Simulation summary

PBE predicts that a (111)-cut slab of Ni₃Fe (about 8 Å thick, with Pd for the outermost Ni) (remark: doubtful) has a spin polarization near EF of -47.36 %. PBEsol predicts that a neutral Cr interstitial in CrF3 (R-3c) (32-atom cell) (remark: doubtful) has a largest atomic spin magnetic moment of 3.686 μ_B.